Calculated properties

GaAlN₂ [No. 156], on the lattice of InAlN2; DFT-PBE; hole effective mass (harmonic mean over directions) 0.487 m_e
Ge₅SiN₈ [No. 166], +2.25% biaxial strain in the (11-20) plane; DFT-PBE (remark: doubtful); hole effective mass (harmonic mean over directions) 0.967 m_e; total energy per atom referenced to zero strain 15.89 meV per atom
t-zirconium dioxide, +1% uniaxial strain along [001]; DFT-PBEsol (remark: doubtful); hole effective mass (harmonic mean over directions) 1.221 m_e
BaAlSiH [No. 156], +1% biaxial strain in the (0001) plane, other dimensions held; revPBE; hole effective mass (harmonic mean over directions) 0.682 m_e; total energy per atom referenced to zero strain 1.641 meV per atom; average in-plane normal stress (+ tensile, − compressive) 1.395 GPa
CsCu3S2 [P-3m1], -1.5% uniaxial strain along [1-100]; r2SCAN+D3(BJ); hole effective mass (harmonic mean over directions) 0.726 m_e
Sb₂CO₅ [No. 44], at 4.5 GPa; PBE+D3(BJ) (remark: doubtful); hole effective mass (harmonic mean over directions) 1.303 m_e
Zr₃Si₃N₈ [No. 146]; BLYP; hole effective mass (harmonic mean over directions) 1.883 m_e
B3 aluminum arsenide, +2.4% uniaxial strain along [001]; DFT-PBE; hole effective mass (harmonic mean over directions) 0.225 m_e; total energy per atom referenced to zero strain 3.100 meV per atom; tension-positive uniaxial stress 1.823 GPa
MgZnO₂ [No. 166], +2.4% uniaxial strain along [0001]; DFT (r2SCAN); hole effective mass (harmonic mean over directions) 1.095 m_e
Ba₂SrTi₃O₉ [No. 25]; DFT-PBEsol (remark: doubtful: the cell's symmetry or starting geometry may have kept it from a lower structure); hole effective mass (harmonic mean over directions) 1.221 m_e
Sc₃InN₄ [No. 166], +3.6% uniaxial strain along [1-100]; DFT-PBE; hole effective mass (harmonic mean over directions) 0.404 m_e; total energy per atom referenced to zero strain 14.60 meV per atom; tension-positive uniaxial stress 10.76 GPa
rhombohedral Al4C3 [R-3m], +1.6% biaxial strain in the (0001) plane; GLLB-SC; hole effective mass (harmonic mean over directions) 0.749 m_e
HgSnS₃ [No. 148]; LDA (VWN); hole effective mass (harmonic mean over directions) 0.402 m_e
Pb₂SnHf₃O₉ [No. 164]; r2SCAN+rVV10; hole effective mass (harmonic mean over directions) 0.500 m_e
CuBiSeCl₂ [No. 63], on the lattice of CuBiSCl2; MS2 (remark: doubtful); hole effective mass (harmonic mean over directions) 1.134 m_e
InGaP2 [P3m1]; WC; hole effective mass (harmonic mean over directions) 0.194 m_e